Calculated properties

According to r2SCAN, rhombohedral Al₂Ni₇Sc₃ (R3̄m) has a shortest Ni–Ni bond length of 2.38 Å, a Ni–Al nearest-neighbor distance of 2.40 Å, a Sc–Ni nearest-neighbor distance of 2.79 Å and a Sc–Al nearest-neighbor distance of 2.86 Å.
At the r²SCAN+rVV10 level, monoclinic Br₂CaI₂Na₂ (C2/m) shows a Na–Br nearest-neighbor distance of 2.96 Å, a Ca–Br nearest-neighbor distance of 2.97 Å and a Ca–I nearest-neighbor distance of 3.04 Å.